Within DFT-PBEsol, ordered Li-for-Cu substitution (1 per 16 Cu sites) in copper [Fm-3m, no. 225] (charge-neutral Cu15Li supercell (Im-3m)) is found to have a mean a-axis lattice parameter in terms of the host cell of 3.565 Å.
Within DFT-PBEsol, an ordered alloy with Ru on 1 of 16 W sites in W [Im-3m] (neutral W15Ru cell of symmetry Pm-3m) is found to have a mean a-axis lattice parameter in terms of the host cell of 3.146 Å.